DFT results

Calculations on Rb3Ag4Cl9 (R-3m) with r2SCAN+rVV10 yield an Ag–Cl nearest-neighbor distance of 2.55 Å and a Rb–Cl nearest-neighbor distance of 3.31 Å.

With DFT (r2SCAN), we obtain for Sr2Pd4CuGe3 (P-4m2) a Pd–Ge nearest-neighbor distance of 2.51 Å, a Pd–Cu nearest-neighbor distance of 2.54 Å and a Sr–Cu nearest-neighbor distance of 3.30 Å.